First-principles data

## LiInW2O8 [C2/c]
DFT (r2SCAN) results
electronic contribution to the dielectric constant from r2SCAN: 4.36

## Cd₂TeO₅ [P2₁/c]
hybrid DFT (HSE06) results
calculated bandgap: 2.28 eV

## Ag₂MgSiS₄ [Pc], neutral S vacancy
DFT (r2SCAN) results
change in total supercell magnetisation on introducing a vacancy: 0.00 Bohr magnetons

## Sb₃AsS₆ [Pmc2₁], substitutional Ga impurity at the Sb site
the study of a defect (r2SCAN+rVV10, against HSE06's band edges) results
defect formation energy E_f (EF at midgap, most favorable chemical potentials): 0.74 eV

## α-AgGaO2 [R-3m]
DFT (r2SCAN) results
magnetic moment: 0.00 μ_B/atom

## Sn₃As₄ [P4̄3m]
r2SCAN+rVV10 results
magnetic moment: 0.00 μ_B/atom

## Cs8Hg7CrH8F48 [Cm]
DFT (r2SCAN) results
volume per atom: 16.3 Å3/atom

## TiGeSi [C2/c], (010) facet
DFT (r2SCAN) results
WF: 4.61 eV

## CuIn₃Sb₂Te₂ [P4̄m2]
r2SCANh results
magnetic moment: 0.00 μ_B/atom

## Mn₃Fe₂Ge₃ [P6₃/mcm], (0001) facet
DFT (r2SCAN) results
WF: 4.14 eV

## Ba₂Sc₂O₅ [Pbam]
a fit to the RPA's screening (on r2SCAN's bands) results
inverse screening length: 1.39 Å⁻¹

## Gd₃YO₆ [R3̄], (145̄0) facet
DFT (r2SCAN) results
specific surface energy: 1.38 J/m2

## KBa₂O [Cmme], no spin
r2SCAN+rVV10 results
E_f: -1.39 eV/atom

## TiNb2O7 [P1]
DFT (r2SCAN) results
shear elastic modulus: 67 GPa
Young's modulus: 177 GPa

## Zn2Sn2Sb3P [C2]
G0W0@r2SCAN (with r2SCAN's spin-orbit coupling added) results
calculated lowest direct G₀W₀ quasiparticle gap including SOC: 0.34 eV
calculated energy difference between the lowest direct and fundamental quasiparticle gaps (G₀W₀ including spin–orbit coupling): 0.00 eV

## Be₁₅Sn₁₆CP₃₂ [P4̄], (211) facet
DFT (r2SCAN) results
specific surface energy: 0.87 J/m2

## CdAl₄As₄S [R3m]
hybrid DFT (HSE06) results
calculated bandgap: 2.26 eV

## Cd₅OS₄ [I4̄]
r2SCAN+D4 results
bulk elastic modulus: 70 GPa

## Zr₂Ge [I4/mcm], (103) facet
DFT (LDA) results
WF: 3.86 eV

## Co₂CuGe₂ [Pmma], (011) facet
DFT (r2SCAN) results
WF: 4.76 eV

## Hf₃ZrO [Cm]
DFT (r2SCAN) results
volume per atom: 18.6 Å3/atom

## CsHg(NO₃)Cl₂ [P6₃/mmc]
r2SCAN+rVV10 results
magnetic moment: 0.00 μ_B/atom

## Re₇B₃ [P6₃mc], (0001) facet
DFT (r2SCAN) results
remark: on the Re side of (0001), nearest to Re
E_ads(dissociated CH₄, adjacent fragments, r2SCAN): -1.33 eV

## Ca6MnN5 [P63/mcm]
DFT (r2SCAN) results
particle elongation (Gibbs–Wulff construction): 1
Wulff shape flatness: 1.12
area-weighted mean surface energy from the Wulff construction: 0.882 J/m2
E_f of a 5 nm nanoparticle: -0.899 eV/atom